Task: estimate the r2SCAN result for the (11-21) surface of LiMgAlH6 (P321).
Answer: γ$_{surf}$ 0.61 J m⁻²

Task: estimate the r2SCAN result for SrSeO$_3$(10$\bar{1}$) surface (P2$_1$/m).
Answer: γ$_{surf}$ 0.41 J m⁻²

Q: What does r²SCAN+rVV10 give for Ta$_2$AgF$_{12}$(001) surface (P$\bar{1}$)?
A: The γ$_{surf}$ is 0.14 J m⁻².

Task: estimate the r2SCAN result for Ni$_2$KS$_2$(103) surface (I4/mmm).
Answer: γ$_{surf}$ 0.38 J m⁻²

Q: What does r²SCAN+D4 give for the (101) surface of P4Se5 (Pna21) (remark: perhaps lowered by a distortion)?
A: The γ$_{surf}$ is 0.12 J m⁻².

Q: What does r2SCAN give for AuScGe(0001) surface (P6$_3$mc)?
A: The γ$_{surf}$ is 1.31 J m⁻².

Task: estimate the r2SCAN result for NiFe$_3$P$_2$(011) surface (Pmc2$_1$).
Answer: γ$_{surf}$ 1.59 J m⁻²

Task: estimate the r2SCAN result for the (110) surface of TiIrGe (Ima2).
Answer: γ$_{surf}$ 1.66 J m⁻²

Task: estimate the r2SCAN result for the (010) surface of CsYMnSe3 (Cmcm).
Answer: γ$_{surf}$ 0.26 J m⁻²

Q: What does r2SCAN give for Ba$_3$Sb$_2$O$_8$(11$\bar{2}$3) surface (R$\bar{3}$m)?
A: The γ$_{surf}$ is 0.61 J m⁻².

Task: estimate the PBEsol result for the (310) surface of Ti4Ni4Ge7 (I4/mmm) (no spin).
Answer: γ$_{surf}$ 1.75 J m⁻²

Task: estimate the r2SCAN result for GaMn$_6$ZrGe$_5$(10$\bar{1}$1) surface (P$\bar{6}$m2).
Answer: γ$_{surf}$ 1.54 J m⁻²

Task: estimate the r2SCAN result for CuBC$_4$N$_4$(111) surface (P$\bar{4}$3m) (remark: may be polar).
Answer: γ$_{surf}$ 0.39 J m⁻²

Q: What does r2SCAN give for SnGaCo(101) surface (Pnma)?
A: The γ$_{surf}$ is 0.81 J m⁻².

Q: What does r²SCAN+rVV10 give for AsSe$_2$(11$\bar{2}$) surface (C2)?
A: The γ$_{surf}$ is 0.37 J m⁻².

Q: What does r2SCAN give for α-PbAlO$_4$B(101) surface?
A: The γ$_{surf}$ is 0.78 J m⁻².

Q: What does r2SCAN give for Sn$_2$Ba$_3$(100) surface (P4$_3$2$_1$2)?
A: The γ$_{surf}$ is 0.59 J m⁻².

Q: What does r2SCAN give for In$_4$Rb(103) surface (I4/mmm)?
A: The γ$_{surf}$ is 0.51 J m⁻².

Task: estimate the r2SCAN result for the (101) surface of TiTa8 (I4/mmm).
Answer: γ$_{surf}$ 2.58 J m⁻²

Q: What does r2SCAN give for AlSr$_3$N$_3$(0001) surface (P6$_3$/m)?
A: The γ$_{surf}$ is 0.61 J m⁻².

Q: What does r2SCAN give for V$_5$Ba$_5$O$_{14}$(11$\bar{2}$0) surface (P$\bar{3}$m1)?
A: The γ$_{surf}$ is 0.92 J m⁻².

Task: estimate the r2SCAN result for TiBi$_{12}$O$_{20}$(310) surface (I23).
Answer: γ$_{surf}$ 0.53 J m⁻²

Q: What does r2SCAN give for CoHfSi$_3$(151) surface (Cmmm) (NSP calculation)?
A: The γ$_{surf}$ is 1.85 J m⁻².

Q: What does r²SCAN+rVV10 give for ZnCuAgGeTe$_4$(110) surface (I$\bar{4}$) (remark: perhaps lowered by a distortion)?
A: The γ$_{surf}$ is 0.48 J m⁻².

Task: estimate the PBEsol result for Zr$_5$HfN$_6$(11$\bar{2}$0) surface (P6$_3$/mcm).
Answer: γ$_{surf}$ 2.21 J m⁻²

Task: estimate the r²SCAN+rVV10 result for the (111) surface of elpasolite Cs2LiYCl6 (Fm-3m) (remark: may be polar).
Answer: γ$_{surf}$ 0.54 J m⁻²

Q: What does r²SCAN+D4 give for Sb$_2$C$_4$O$_5$F$_{12}$(22$\bar{1}$) surface (C2/c)?
A: The γ$_{surf}$ is 0.08 J m⁻².

Q: What does r²SCAN+D4 give for the (001) surface of PtC8S4F12 (P21/c)?
A: The γ$_{surf}$ is 0.09 J m⁻².

Task: estimate the r2SCAN result for the (100) surface of Th3Si4 (Immm).
Answer: γ$_{surf}$ 1.09 J m⁻²

Q: What does r²SCAN+rVV10 give for the (201) surface of GeI3 (Pnma)?
A: The γ$_{surf}$ is 0.12 J m⁻².

Task: estimate the r2SCAN result for GaMgAgTe$_3$(110) surface (Cc).
Answer: γ$_{surf}$ 0.36 J m⁻²

Task: estimate the r2SCAN result for PtTi$_6$Sb(111) surface (Pm$\bar{3}$).
Answer: γ$_{surf}$ 1.95 J m⁻²